Calculated properties

## Si0.5Ge0.5(100) with all dimers as OH–Si–Ge–H, alternating in orientation along the row, surface Si atom (bonded to 3 Ge, and to F of the adsorbate; 2.7 Å below the adsorbate-free surface's top heavy atom) beside reacted ClF3 (split into Cl (on Si) and 3 × F (on Si)), at a coverage of 0.82/nm²
PBEsol ΔSCF on r2SCAN+rVV10 geometries results
remark: one random arrangement of the alloy; other products may be lower
core-level Si 2p3/2 binding energy (from the vacuum level of the adsorbate-free surface, calibrated to one measured line): 104.74 eV
core-level Si 2p3/2 binding-energy shift (relative to the substrate's own line): 0.98 eV

## Cl/Si(100)-(2×1) (1 ML, one Cl per dimer atom), surface Si atom (bonded to 3 Si, and to C of the adsorbate; 1.9 Å below the adsorbate-free surface's top heavy atom) beside reacted ZnMe2 (split into CH3ClZn (with Cl from the slab, with no bond to the surface) and CH3 (on Si)), at a coverage of 0.85/nm²
PBEsol ΔSCF on r2SCAN+rVV10 geometries results
remark: its lab check passed, but had no case like this; other products may be lower
core-level Si 2p3/2 binding energy (from the vacuum level of the adsorbate-free surface, calibrated to one measured line): 105.14 eV
core-level Si 2p3/2 binding-energy shift (relative to the substrate's own line): 0.13 eV

## beta-Si3N4 (0001) (clean surface), surface Si atom (bonded to 3 N, and to C of the adsorbate; 0.2 Å below the adsorbate-free surface's top heavy atom; one of 2 alike) beside reacted AlMe2(OiPr) (split into Al (on N), 2 × CH3 (on Si) and C3H7O (on Si)), at a coverage of 0.67/nm²
r2SCAN ΔSCF on r2SCAN+rVV10 geometries results
remark: its lab check passed, but had no case like this; the surface is metastable, as it has a lower form; other products may be lower
core-level Si 2p3/2 binding energy (from the vacuum level of the adsorbate-free surface, calibrated to one measured line): 106.93 eV
core-level Si 2p3/2 binding-energy shift (relative to the substrate's own line): 0.12 eV
initial-state part of the Si 2p3/2 shift (relative to the substrate's own line): 0.07 eV
final-state (screening) part of the Si 2p3/2 shift (relative to the substrate's own line): 0.05 eV